When Na2CuCoF6 (P21/c) is calculated with r2SCAN, the bipolar splitting is 0.13 eV. We ran r2SCAN+rVV10 on K2LiCrBr6 (No. 164) and found that its volume is 28 Å³/atom.